Crystal; Symmetry; Theory; V/N [A^3/atom]
RhAl; Cmme; r2SCAN+SOC; 13.8
Zr2ZnAl3; R-3m; HSE06 hybrid DFT; 17.3